First-principles data

When the band of the bend of OH bonded to Si (mixed with the Si-O stretch of OH bonded to Si; motion of the slab's own bonds; the lower in wavenumber of 2 such; one mode per cell) at the reacting site after the step O-Ru(C5H5)* + H2O → O-Ru(OH)* + CpH (earlier: RuCp2 binds at O-H and loses Cp as CpH) on SiO₂(101) (α-cristobalite, 4.9 single silanols/nm²) (A_cell = 1.6 nm²) is calculated with r2SCAN+rVV10 (remark: such values missed their lab check in r2SCAN+rVV10; the product may have lower forms), the harm. freq. is 892 cm^-1.